* (010) Zr2HfN surface (space group Immm, no. 71), d_slab = 10.9 Å: HSE06 (remark: doubtful: it includes the strain energy of another functional's geometry) surface energy 1.80 J/m2
* VMnFeAl (space group F-43m), (110) surface, 6.0 Å film: PBEsol (remark: doubtful) surface energy 2.84 J/m2
* BaSn5Te6 (space group C2/m), (010) surface, 13.6 Å film: OFR2 (remark: doubtful: it includes the strain energy of another functional's geometry) surface energy 0.33 J/m2
* (10-11) RaAs2O6 surface (space group P-31m, no. 162), d_slab = 10.4 Å: BEEF-vdW (remark: doubtful: it includes the strain energy of another functional's geometry) surface energy 0.50 J/m2